Calculations on NbO4Tl [Pnc2] (at the lattice parameters of InNbO4) with GGA-PBEsol yield a static dielectric constant of 31.2.
With GGA-PBEsol, we obtain for NiRu2 [P-3m1] a resistivity times mean free path, ρλ (mean over directions) of 4.356 10⁻¹⁶ Ω m², a resistivity times mean free path, ρλ (in the basal plane) of 3.857 10⁻¹⁶ Ω m², a resistivity times mean free path, ρλ (along c) of 5.880 10⁻¹⁶ Ω m², a Poisson's ratio (Hill average) of 0.284, a longitudinal speed of sound in a polycrystal of 6.493 km/s and a transverse speed of sound in a polycrystal of 3.563 km/s.
Calculations on Al2GaP3 [I-4m2] (uniaxial strain ∥ [001]: -1.2%) with DFT-LDA yield a computed band gap of 1.38 eV.
Calculations on GeRu [R-3m] (at the lattice parameters of PtGe) with r²SCAN+SOC yield a density of states within about 0.2 eV of the Fermi level of 1.256 states/eV per atom and a mean Fermi velocity of 2.832 10⁵ m/s.
With PBEsol+DMFT, we obtain for AuFe2Rh [C2/m] a largest lasting moment of a d shell in the paramagnet of 2.672 μB and a largest instantaneous moment of a d shell of 2.860 μB.
Calculations on Cd2HgMgS4 [I-42m] with PET-OMAD-S (machine-learned potential) (remark: without LO-TO splitting) yield a highest zone-center phonon of 342 cm⁻¹.
Calculations on Heusler Pd2SnTi [Fm-3m] with WC yield a volume of 16.3 Å³ per atom.
With GGA-PBEsol, we obtain for Cr2Mn [Cmcm] (+0.8% equibiaxial strain in (010)) a volume of 11.0 Å³ per atom.